First-principles data

compound, symmetry, theory, remark, result
CaAs, P-62m, r2SCAN+rVV10 shifted to the HSE06 gap, -, static index of refraction (electronic only) 2.95; electronic dielectric constant 8.71; refractive index at 589 nm 3.76; optical anisotropy Δn in the long-wavelength limit 1.063; birefringence value (Δn) at λ = 589 nm 2.281; threshold energy for direct absorption of 1 per micrometer 1.98 eV
WP2O7, P2_1, r2SCAN+U, -, G 34.9 GPa; Young's modulus of elasticity 89.6 GPa; lateral contraction ratio ν 0.28; ρ 4.29 g/cm3; B 57.8 GPa; universal anisotropy factor A_U 5.4
CsSrUCl6, P-31c, r2SCAN+U shifted to the HSE06 gap, -, refractive index at 589 nm (E ⊥ c) 1.64; refractive index along the c axis at 589 nm 1.62
Nb2CrFe3, P6_3/mmc, DFT (r2SCAN), "metallic, and in good metals electrons carry most of the heat", B/G ratio 2.02; longitudinal elastic wave velocity (v_l) 5.92 km/s; transverse acoustic velocity 3.23 km/s; v_m 3.61 km/s; Debye temperature 449 K; minimum lattice contribution to the thermal conductivity 1.2 W m-1 K-1
Sc2ZrAg, P4/mmm, DFT (r2SCAN), -, volume per atom 21.9 Å3/atom
Fe(IO3)3, P6_3, DFT (r2SCAN), -, hole effective mass in the ab plane 3.4 m0; c-axis hole effective mass 2.5 m0
Cs2LiEuI6, Fm-3m, r2SCAN+rVV10, -, minimum lithium–iodine bond distance d_min 2.91 Å; minimum europium–iodine bond distance d_min 3.07 Å; minimum cesium–iodine bond distance d_min 4.23 Å
NiPd2Bi4, C2/m, DFT (r2SCAN), -, width of the hyperbolic region 0.00 eV; average interband ε₂ between 800 and 2500 nm 60